With binary-encounter-Bethe (BEB) theory on Hartree-Fock orbitals with an ωB97M-V threshold, we obtain for gaseous RhCl2(OH) (name: dichloro(hydroxo)rhodium) (remark: not checked against measurements; Hartree-Fock's electronic state may differ from DFT's; a ground state's spin is unsure) a peak total electron-impact ionization cross section of 12.1 Å² and an electron energy at the peak of the ionization cross section of 81 eV. Calculations on gaseous AlH(vinyl) (name: hydrido(vinyl)aluminium) with binary-encounter-Bethe (BEB) theory on Hartree-Fock orbitals with an ωB97M-V threshold (remark: not checked against measurements) yield a peak total electron-impact ionization cross section of 9.01 Å² and an electron energy at the peak of the ionization cross section of 60 eV. Calculations on gaseous Mo(CO)3 (name: tricarbonylmolybdenum) with binary-encounter-Bethe (BEB) theory on Hartree-Fock orbitals with an ωB97M-V threshold (remark: not checked against measurements; Hartree-Fock's electronic state may differ from DFT's) yield a peak total electron-impact ionization cross section of 14.1 Å² and an electron energy at the peak of the ionization cross section of 84 eV. Calculations on gaseous Mn(MeCp) (name: (methylcyclopentadienyl)manganese) with binary-encounter-Bethe (BEB) theory on Hartree-Fock orbitals with an ωB97M-V threshold (remark: not checked against measurements; Hartree-Fock's electronic state may differ from DFT's) yield a peak total electron-impact ionization cross section of 17.1 Å² and an electron energy at the peak of the ionization cross section of 71 eV. Calculations on gaseous SiF2(NH2) (name: amidodifluorosilicon) with binary-encounter-Bethe (BEB) theory on Hartree-Fock orbitals with an ωB97M-V threshold (remark: not checked against measurements) yield a peak total electron-impact ionization cross section of 6.65 Å² and an electron energy at the peak of the ionization cross section of 96 eV. With binary-encounter-Bethe (BEB) theory on Hartree-Fock orbitals with an ωB97M-V threshold, we obtain for gaseous PtF (name: platinum monofluoride) (remark: not checked against measurements; its ionization threshold is unsure; Hartree-Fock's electronic state may differ from DFT's) a peak total electron-impact ionization cross section of 7.31 Å² and an electron energy at the peak of the ionization cross section of 88 eV. With binary-encounter-Bethe (BEB) theory on Hartree-Fock orbitals with an ωB97M-V threshold, we obtain for gaseous AsOF (name: fluorooxoarsenic) (remark: not checked against measurements) a peak total electron-impact ionization cross section of 5.28 Å² and an electron energy at the peak of the ionization cross section of 94 eV. With binary-encounter-Bethe (BEB) theory on Hartree-Fock orbitals with an ωB97M-V threshold, we obtain for gaseous Si(GeH3)F3 (name: trifluoro(germyl)silane) (remark: not checked against measurements) a peak total electron-impact ionization cross section of 8.76 Å² and an electron energy at the peak of the ionization cross section of 88 eV. With binary-encounter-Bethe (BEB) theory on Hartree-Fock orbitals with an ωB97M-V threshold, we obtain for gaseous ZnEt(vinyl) (name: ethyl(vinyl)zinc) (remark: not checked against measurements) a peak total electron-impact ionization cross section of 13.4 Å² and an electron energy at the peak of the ionization cross section of 74 eV. Calculations on gaseous BHF (name: fluorohydridoboron) with binary-encounter-Bethe (BEB) theory on Hartree-Fock orbitals with an ωB97M-V threshold (remark: not checked against measurements) yield a peak total electron-impact ionization cross section of 3.17 Å² and an electron energy at the peak of the ionization cross section of 88 eV. With binary-encounter-Bethe (BEB) theory on Hartree-Fock orbitals with an ωB97M-V threshold, we obtain for gaseous ScI2 (name: scandium diiodide) (remark: not checked against measurements; its ionization threshold is unsure; Hartree-Fock's electronic state may differ from DFT's; may be too high, from the shift of the highest orbital) a peak total electron-impact ionization cross section of 17.6 Å² and an electron energy at the peak of the ionization cross section of 48 eV. Calculations on gaseous SiH2 (name: silylene) with binary-encounter-Bethe (BEB) theory on Hartree-Fock orbitals with an ωB97M-V threshold yield a peak total electron-impact ionization cross section of 4.90 Å². Calculations on gaseous MoF2(NH2) (name: amidodifluoromolybdenum) with binary-encounter-Bethe (BEB) theory on Hartree-Fock orbitals with an ωB97M-V threshold (remark: not checked against measurements; Hartree-Fock's electronic state may differ from DFT's) yield a peak total electron-impact ionization cross section of 8.54 Å² and an electron energy at the peak of the ionization cross section of 97 eV. Calculations on gaseous GaCl2(NH2) (name: amidodichlorogallium) with binary-encounter-Bethe (BEB) theory on Hartree-Fock orbitals with an ωB97M-V threshold (remark: not checked against measurements) yield a peak total electron-impact ionization cross section of 11.0 Å² and an electron energy at the peak of the ionization cross section of 76 eV. With binary-encounter-Bethe (BEB) theory on Hartree-Fock orbitals with an ωB97M-V threshold, we obtain for gaseous MoEtCl (name: chloro(ethyl)molybdenum) (remark: not checked against measurements; Hartree-Fock's electronic state may differ from DFT's) a peak total electron-impact ionization cross section of 14.1 Å² and an electron energy at the peak of the ionization cross section of 70 eV. With binary-encounter-Bethe (BEB) theory on Hartree-Fock orbitals with an ωB97M-V threshold, we obtain for gaseous Ta(NtBu)(NEtMe)2 (name: (tert-butylimido)bis(ethylmethylamido)tantalum) (remark: not checked against measurements; Hartree-Fock's electronic state may differ from DFT's) a peak total electron-impact ionization cross section of 38.0 Å² and an electron energy at the peak of the ionization cross section of 74 eV. With binary-encounter-Bethe (BEB) theory on Hartree-Fock orbitals with an ωB97M-V threshold, we obtain for gaseous Fe(CO)5 (name: pentacarbonyliron) (remark: not checked against measurements; its ionization threshold is unsure; Hartree-Fock's electronic state may differ from DFT's) a peak total electron-impact ionization cross section of 15.4 Å² and an electron energy at the peak of the ionization cross section of 105 eV. Calculations on gaseous SiMe(OH)2 (name: dihydroxo(methyl)silicon) with binary-encounter-Bethe (BEB) theory on Hartree-Fock orbitals with an ωB97M-V threshold (remark: not checked against measurements) yield a peak total electron-impact ionization cross section of 9.23 Å² and an electron energy at the peak of the ionization cross section of 80 eV. Calculations on gaseous Ir(acac)(CO) (name: (acetylacetonato)(carbonyl)iridium) with binary-encounter-Bethe (BEB) theory on Hartree-Fock orbitals with an ωB97M-V threshold (remark: not checked against measurements; Hartree-Fock's electronic state may differ from DFT's) yield a peak total electron-impact ionization cross section of 22.5 Å² and an electron energy at the peak of the ionization cross section of 82 eV. Calculations on gaseous ZnEt2(NCMe) (name: (acetonitrile)diethylzinc) with binary-encounter-Bethe (BEB) theory on Hartree-Fock orbitals with an ωB97M-V threshold (remark: not checked against measurements) yield a peak total electron-impact ionization cross section of 20.7 Å² and an electron energy at the peak of the ionization cross section of 76 eV. Calculations on gaseous BMe3(NCMe) (name: (acetonitrile)trimethylboron) with binary-encounter-Bethe (BEB) theory on Hartree-Fock orbitals with an ωB97M-V threshold (remark: not checked against measurements) yield a peak total electron-impact ionization cross section of 17.9 Å² and an electron energy at the peak of the ionization cross section of 72 eV. Calculations on gaseous Ge(NMe2)4 (name: tetrakis(dimethylamino)germane) with binary-encounter-Bethe (BEB) theory on Hartree-Fock orbitals with an ωB97M-V threshold (remark: not checked against measurements) yield a peak total electron-impact ionization cross section of 34.1 Å² and an electron energy at the peak of the ionization cross section of 76 eV. Calculations on gaseous CoCp (name: (cyclopentadienyl)cobalt) with binary-encounter-Bethe (BEB) theory on Hartree-Fock orbitals with an ωB97M-V threshold (remark: not checked against measurements; Hartree-Fock's electronic state may differ from DFT's) yield a peak total electron-impact ionization cross section of 14.5 Å² and an electron energy at the peak of the ionization cross section of 81 eV. With binary-encounter-Bethe (BEB) theory on Hartree-Fock orbitals with an ωB97M-V threshold, we obtain for gaseous Hf(OEt) (name: ethoxohafnium) (remark: not checked against measurements; its ionization threshold is unsure; Hartree-Fock's electronic state may differ from DFT's) a peak total electron-impact ionization cross section of 12.9 Å² and an electron energy at the peak of the ionization cross section of 64 eV. With binary-encounter-Bethe (BEB) theory on Hartree-Fock orbitals with an ωB97M-V threshold, we obtain for gaseous In(OH)2 (name: dihydroxoindium) (remark: not checked against measurements) a peak total electron-impact ionization cross section of 7.48 Å² and an electron energy at the peak of the ionization cross section of 92 eV. Calculations on gaseous [GaH3]2 (name: gallium trihydride dimer) with binary-encounter-Bethe (BEB) theory on Hartree-Fock orbitals with an ωB97M-V threshold (remark: not checked against measurements) yield a peak total electron-impact ionization cross section of 8.09 Å² and an electron energy at the peak of the ionization cross section of 71 eV. With binary-encounter-Bethe (BEB) theory on Hartree-Fock orbitals with an ωB97M-V threshold, we obtain for gaseous PhNHMe (name: N-methylaniline) a peak total electron-impact ionization cross section of 17.7 Å². Calculations on gaseous FeH2(CO)2 (name: dicarbonyldihydridoiron) with binary-encounter-Bethe (BEB) theory on Hartree-Fock orbitals with an ωB97M-V threshold (remark: not checked against measurements; Hartree-Fock's electronic state may differ from DFT's) yield a peak total electron-impact ionization cross section of 9.02 Å² and an electron energy at the peak of the ionization cross section of 92 eV. Calculations on gaseous ReOF (name: fluorooxorhenium) with binary-encounter-Bethe (BEB) theory on Hartree-Fock orbitals with an ωB97M-V threshold (remark: not checked against measurements; Hartree-Fock's electronic state may differ from DFT's) yield a peak total electron-impact ionization cross section of 6.84 Å² and an electron energy at the peak of the ionization cross section of 91 eV. With binary-encounter-Bethe (BEB) theory on Hartree-Fock orbitals with an ωB97M-V threshold, we obtain for gaseous ReO2Br (name: bromodioxorhenium) (remark: not checked against measurements; Hartree-Fock's electronic state may differ from DFT's) a peak total electron-impact ionization cross section of 9.95 Å² and an electron energy at the peak of the ionization cross section of 82 eV. With binary-encounter-Bethe (BEB) theory on Hartree-Fock orbitals with an ωB97M-V threshold, we obtain for gaseous Si(OMe)3(OAc) (name: (acetato)trimethoxysilane) (remark: not checked against measurements) a peak total electron-impact ionization cross section of 21.2 Å² and an electron energy at the peak of the ionization cross section of 89 eV. Calculations on gaseous PHF (name: fluorohydridophosphorus) with binary-encounter-Bethe (BEB) theory on Hartree-Fock orbitals with an ωB97M-V threshold (remark: not checked against measurements) yield a peak total electron-impact ionization cross section of 4.53 Å² and an electron energy at the peak of the ionization cross section of 78 eV.